DFT results

- MgPt₈ (space group #139): DFT (PBEsol) formation energy -0.26 eV/atom
- Y₅N (space group #166): r²SCAN+D3(BJ)-ATM formation energy -0.61 eV/atom